formula & symmetry & case & method & result \\
\hline
hcp Ir & P63/mmc & +3.6% biaxial strain in the (11-20) plane, other dimensions held & optB88-vdW & lowest optical phonon at the zone centre (negative if imaginary) 88.68 cm⁻¹ \\
ordered Sc$_{0.5}$In$_{0.5}$N & R3m & under biaxial strain of -1% in the (0001) plane & DFT-PBEsol & lowest optical phonon at the zone centre (negative if imaginary) 101.6 cm⁻¹; mean lattice thermal conductivity at 300 K 61.04 W/(m K); lattice thermal conductivity across the c axis at 300 K 73.17 W/(m K); lattice thermal conductivity along the c axis at 300 K 36.76 W/(m K); mean lattice thermal conductivity at 300 K with a single isotope of each element 61.34 W/(m K) \\
ordered InP$_{0.4}$As$_{0.6}$ & C2 & - & DFT-r2SCAN & lowest optical phonon at the zone centre (negative if imaginary) 65.32 cm⁻¹ \\
Mo$_{3}$Nb$_{2}$ & R$\bar{3}$m & - & DFT-r2SCAN & lowest optical phonon at the zone centre (negative if imaginary) 199.9 cm⁻¹ \\